First-principles data

| formula | symmetry | case | theory | remark | isotropic hyperfine constant a of iron-57 [MHz] | anisotropic ⁵⁷Fe hyperfine coupling constant b (A∥ = a + 2b) [MHz] |
|---|---|---|---|---|---|---|
| beta-Ga2O3 | C2/m | Fe on Ga's site next to Mg on Ga's site, charge 0, spin 2, on the Ga site with 6 O at a mean 2.00 Å and the Ga site with 6 O at a mean 2.00 Å, about C1 symmetry, nucleus: Fe with 6 O at 1.79 to 2.10 Å, part of the defect and with the most spin | HSE06 | transition-metal guests' couplings missed their lab check; the orbital term is left out, and may be large | -17.1 | 3.22 |
| wurtzite AlN | - | iron on the aluminum site (Fe_Al), charge -1, spin 2, about Cs symmetry, nucleus: Fe with 4 N at 2.02 to 2.08 Å, part of the defect and with the most spin | PBEsol on HSE06 geometries | transition-metal guests' couplings missed their lab check; not a gapped ground state in this method; the orbital term is left out, and may be large | -11.5 | 3.48 |
| zincblende GaAs | - | iron interstitial (Fe_i), charge +2, spin 2, about C3v symmetry, nucleus: Fe with 4 As at 2.48 to 2.61 Å and 6 Ga at 2.86 to 3.00 Å, part of the defect and with the most spin | HSE06 | transition-metal guests' couplings missed their lab check; the orbital term is left out, and may be large | -12.0 | -4.43 |
| wurtzite GaN | P63mc | pair made of lithium on the gallium site and iron on the gallium site (Li_Ga–Fe_Ga), charge -2, spin 5/2, about Cs symmetry, nucleus: Fe with 4 N at 1.88 to 2.02 Å, part of the defect and with the most spin | HSE06 | transition-metal guests' couplings missed their lab check; the orbital term is left out, and may be large | -14.0 | -0.19 |
| rutile (TiO2) | - | iron on the titanium site (Fe_Ti), charge -1, spin 5/2, about D2h symmetry, nucleus: Fe with 6 O at 2.00 to 2.02 Å, part of the defect and with the most spin | r2SCAN on HSE06 geometries | transition-metal guests' couplings missed their lab check; the orbital term is left out, and may be large | -16.5 | -0.08 |